First-principles data

Calculations on monoclinic KCoTiO₄ (space group No. 5) with HSE06 yield a computed band gap of 4.03 eV.